Simulation summary

crystal  case  method  remark  result
*Al(C2H5)2Br → *Al(C2H5)2 + *Br on the Al/Sc-terminated Al3Sc(111) facet  -  optB88-vdW//rev-vdW-DF2  this method puts whole depositions too far uphill  ΔrE for separately adsorbed species -0.11 eV
interstitial O in amorphous In-Zn-O with an In/Zn atomic ratio of 1/5  at a site where it rests at charge 0 as a peroxide ion, with O bonded to In at 2.19 Å, Zn at 2.32 Å, and O bonded to Zn at 1.99 Å, Zn at 2.02 Å, In at 2.34 Å  HISS  a learned potential made the glass; not checked against measurements, and a related check on crystals missed; a single hole may be bound too weakly; one site in one model; includes a lasting rearrangement of the glass  effective U parameter (correlation energy) -0.05 eV